DFT results

Within HSE06@PBE, Cs2Te3 (space group Cmc21) (+2% uniaxial strain along [100]) is found to have a calculated band-gap energy of 1.08 eV.
Within DFT-PBEsol, Ag3 Au1 Zn1 (space group Cm) (Cm ordered phase, 56% dissimilar pairs) is found to have a formation energy from the elements of -0.06 eV atom⁻¹.
Pb4 S3 Se2 Sn1 (space group I4/mmm) (uniaxially strained by +1% along [110]) was studied in AM05, where its calculated minimum direct energy gap equals 0.204 eV.
Ag8Pb (space group I4/mmm) was studied in PET-OMAD-S (machine-learned potential), where its formation energy from the elements equals 0.05 eV atom⁻¹.
Within DFT (LDA), Al3 Mn1 Ni2 Y3 (space group P-62m) (uud spin arrangement) is found to have a highest spin moment of any atom of 1.920 Bohr magnetons.
Within DFT-HSE06, O6 Ru1 Sr1 Te1 (space group P312) (-2.25% (0001) biaxial strain) is found to have a highest spin moment of any atom of 1.317 Bohr magnetons, a strain energy of 13.95 meV per atom and a direction-averaged in-plane stress σ_ip (positive for tension) of -7.129 GPa.
ordered SbGaSe1.5Te1.5 (space group P2/m) (shear strain of +1.8% between the [010] and [100] directions) was studied in DFT (LDA), where its average DOS within approximately ±0.2 eV of the Fermi level equals 0.350 states/eV per atom.
RePd5 (space group Cmmm) (-2.4% biaxial strain in the (001) plane) was studied in DFT-PBEsol, where its average DOS within approximately ±0.2 eV of the Fermi level equals 0.958 states/eV per atom, its strain energy equals 17.73 meV per atom and its direction-averaged in-plane stress σ_ip (positive for tension) equals -8.341 GPa.
Within DFT-r2SCAN, NbO2 (space group I41/amd) (+1.5% biaxial strain in the (001) plane) is found to have a strain along the (001) plane normal of -0.496 %.
Sr2CN2H2 (space group P-3m1) was studied in DFT-HSE06, where its calculated band-gap energy equals 4.15 eV.
Mo1 Nb1 Si1 (space group Pnma) (at a pressure of 5 GPa) was studied in DFT-r2SCAN, where its maximum first-shell bond length around molybdenum equals 3.006 Å and its relative volume change equals -2.105 %.
Within optB88-vdW, Ag4CuIn3 (space group P3m1) (remark: doubtful: it includes the strain energy of another functional's geometry) is found to have a formation energy from the elements of 0.11 eV atom⁻¹.